{"compound": "YbLuGa4Al2", "space_group": "P4/mmm", "method": "DFT (r2SCAN)", "total magnetic moment per atom [Bohr magnetons per atom]": 0.00}
{"compound": "hexagonal HfLi2N2", "space_group": "#186", "method": "DFT (r2SCAN)", "total magnetic moment per atom [Bohr magnetons per atom]": 0.00}
{"compound": "LiB2H7", "space_group": "C2", "method": "DFT (PBE)", "total magnetic moment per atom [Bohr magnetons per atom]": 0.00}
{"compound": "orthorhombic FeLiF4", "space_group": "#60", "method": "r2SCAN+U", "total magnetic moment per atom [Bohr magnetons per atom]": 0.00}
{"compound": "GeAs", "space_group": "R3m", "method": "r2SCAN+D4", "total magnetic moment per atom [Bohr magnetons per atom]": 0.00}
{"compound": "chalcopyrite AlAgTe2", "method": "r2SCAN+rVV10", "total magnetic moment per atom [Bohr magnetons per atom]": 0.00}
{"compound": "hexagonal WOCl2", "space_group": "#176", "method": "r2SCAN+rVV10", "total magnetic moment per atom [Bohr magnetons per atom]": 0.00}
{"compound": "Ac4NiMn3O12", "space_group": "R-3c", "method": "r2SCAN+U", "total magnetic moment per atom [Bohr magnetons per atom]": 0.65}
{"compound": "monoclinic SiAs", "method": "r2SCAN+rVV10", "total magnetic moment per atom [Bohr magnetons per atom]": 0.00}
{"compound": "tetragonal ordered In0.5Al0.5F2", "space_group": "#113", "method": "r2SCAN+rVV10", "total magnetic moment per atom [Bohr magnetons per atom]": 0.00}
{"compound": "monoclinic FeNiLiF6", "space_group": "#8", "method": "DFT (PBE)", "total magnetic moment per atom [Bohr magnetons per atom]": 0.33}
{"compound": "trigonal BaCdS2O8", "space_group": "#150", "method": "DFT (r2SCAN)", "total magnetic moment per atom [Bohr magnetons per atom]": 0.00}
{"compound": "triclinic WAlF6", "space_group": "#2", "method": "r2SCAN+U", "total magnetic moment per atom [Bohr magnetons per atom]": 0.00}
{"compound": "orthorhombic ReWSc", "space_group": "#74", "method": "DFT (r2SCAN)", "total magnetic moment per atom [Bohr magnetons per atom]": 0.00}
{"compound": "orthorhombic ordered NiSn0.2Si0.8", "space_group": "#36", "method": "DFT (r2SCAN)", "total magnetic moment per atom [Bohr magnetons per atom]": 0.00}
{"compound": "cubic NaGeCl3", "space_group": "#198", "method": "r2SCAN+rVV10", "total magnetic moment per atom [Bohr magnetons per atom]": 0.00}
{"compound": "tetragonal Zn2CoZr3", "space_group": "#123", "method": "DFT (r2SCAN)", "total magnetic moment per atom [Bohr magnetons per atom]": 0.00}
{"compound": "hexagonal CdLiBO3", "method": "DFT (r2SCAN)", "total magnetic moment per atom [Bohr magnetons per atom]": 0.00}
{"compound": "monoclinic SnMn3Ca4O12", "space_group": "#14", "method": "r2SCAN+U", "total magnetic moment per atom [Bohr magnetons per atom]": 0.45}
{"compound": "monoclinic RuNiGd2O6", "space_group": "#14", "method": "r2SCAN+U", "total magnetic moment per atom [Bohr magnetons per atom]": 0.00}
{"compound": "monoclinic CaRa2Br6", "space_group": "#14", "method": "r2SCAN+rVV10", "total magnetic moment per atom [Bohr magnetons per atom]": 0.00}
{"compound": "tetragonal Ga3Co", "space_group": "#136", "method": "DFT (r2SCAN)", "total magnetic moment per atom [Bohr magnetons per atom]": 0.00}
{"compound": "orthorhombic VSnO4", "space_group": "#65", "method": "r2SCAN+U", "total magnetic moment per atom [Bohr magnetons per atom]": 0.17}
{"compound": "orthorhombic HgBaO2", "space_group": "#58", "method": "r2SCANh", "total magnetic moment per atom [Bohr magnetons per atom]": 0.00}